At the rev-vdW-DF2 level, monoclinic CaPdRhGeP in C2, no. 5 (remark: doubtful: it includes the strain energy of another functional's geometry) shows an energy of mixing from CaRh2GeP and CaPd2GeP in the I4mm structure of 38.68 meV/atom.